Computed values

When BiTa7O19 (space group P-6c2) is calculated with r2SCAN, the bulk modulus B is 200 GPa.
When ScNb3O9 (space group P21/m) is calculated with r2SCAN, the bulk modulus B is 144 GPa.
When Ta3Te4Se2 (space group C2/m) is calculated with r2SCAN+rVV10, the bulk modulus B is 38 GPa.
When Cu2MgSiSe2S2 (space group C2) is calculated with r2SCAN+rVV10, the bulk modulus B is 77 GPa.